Computed values

Cs2Eu2PAs in P4mm was studied in DFT-PBEsol, where its mass density equals 5.207 g/cm^3, its ⟨dNN⟩ equals 3.162 Å, its length of lattice vector a equals 5.154 Å, its c-axis length equals 8.113 Å and its mean distance between the europium site and the 4 closest atoms equals 2.973 Å. Ba₆K₃O₃P₂Sb in C2/m was studied in hybrid DFT (HSE06), where its mass density equals 4.478 g/cm^3, its ⟨dNN⟩ equals 2.785 Å, its length of lattice vector a equals 12.81 Å, its b lattice parameter equals 7.497 Å, its c-axis length equals 9.060 Å and its β (conventional cell) equals 92.07 degrees. AgInSe2 in Pmn21 was studied in DFT (r2SCAN), where its mass density equals 5.567 g/cm^3 and its ⟨dNN⟩ equals 2.569 Å. As measured, AgInSe2 (chalcopyrite, I-42d) has a density of 5.81 g/cm³ (X-ray). PtSSe in P2/m (58% unlike-species pairs, P2/m ordering) was studied in HSE06+D3, where its mass density equals 8.279 g/cm^3, its ⟨dNN⟩ equals 2.410 Å, its length of lattice vector a equals 6.250 Å, its b lattice parameter equals 3.608 Å, its c-axis length equals 11.08 Å and its β (conventional cell) equals 100.6 degrees. Within hybrid DFT (HSE06), N₄NbO₂Sc₂Ta in Pm is found to have a mass density of 6.241 g/cm^3, a ⟨dNN⟩ of 1.989 Å, a length of lattice vector a of 5.703 Å, a b lattice parameter of 3.402 Å, a c-axis length of 6.215 Å and a β (conventional cell) of 94.45 degrees. Within DFT (r2SCAN), InPt₂Zr in P4₂/mmc is found to have a mass density of 13.41 g/cm^3, a ⟨dNN⟩ of 2.842 Å, a length of lattice vector a of 6.682 Å and a c-axis length of 6.614 Å. Within DFT (r2SCAN), Co₅Mn₂Si in Pbam (remark: doubtful: the cells may differ in a second way, such as a distortion that only some of them made, so their differences needn't come from the stated change) is found to have a mass density of 7.952 g/cm^3, a ⟨dNN⟩ of 2.419 Å, a length of lattice vector a of 4.839 Å, a b lattice parameter of 9.545 Å, a c-axis length of 3.912 Å and a mean distance between the cobalt site and the 12 closest atoms of 2.552 Å. Within DFT-PBEsol, Nb₂Sn in P6₃/mmc is found to have a mass density of 9.056 g/cm^3, a ⟨dNN⟩ of 2.780 Å, a length of lattice vector a of 4.791 Å, a c-axis length of 5.617 Å and a mean radius of the first coordination shell around the niobium site of 3.015 Å. AsAuCs₃Rb₂Sb in R3m was studied in hybrid DFT (HSE06), where its mass density equals 4.828 g/cm^3, its ⟨dNN⟩ equals 3.276 Å, its length of lattice vector a equals 6.283 Å, its c-axis length equals 29.07 Å and its mean radius of the first coordination shell around the arsenic site equals 2.481 Å. Within DFT (r2SCAN), HgPb₃S₂SeTe in I4mm is found to have a mass density of 7.835 g/cm^3, a ⟨dNN⟩ of 2.800 Å, a length of lattice vector a of 6.100 Å, a c-axis length of 24.90 Å and a mean radius of the first coordination shell around the mercury site of 2.703 Å. Within DFT (r2SCAN), AuSi4P2 in C2/m is found to have a mass density of 4.926 g/cm^3, a ⟨dNN⟩ of 2.326 Å, a length of lattice vector a of 13.11 Å, a b lattice parameter of 3.412 Å, a c-axis length of 6.049 Å and a β (conventional cell) of 112.3 degrees. Pb3HgSSe3 in Cm was studied in hybrid DFT (HSE06), where its mass density equals 7.665 g/cm^3, its ⟨dNN⟩ equals 2.678 Å, its length of lattice vector a equals 15.52 Å, its b lattice parameter equals 4.397 Å, its c-axis length equals 7.136 Å and its β (conventional cell) equals 103.8 degrees.